Calculated properties

an O vacancy with added 2 H near the interface of amorphous HfO2 on amorphous InGa3Zn2O8, 2.0 Å into the amorphous HfO2 from interface 1 by TASK (remark: one site in one model; shallow levels aren't counted; the passivant doesn't stay bonded at the defect; includes a wider rearrangement of the stack) → Fermi-level-independent charge state in the band gap of amorphous InGa₃Zn₂O₈ 4 e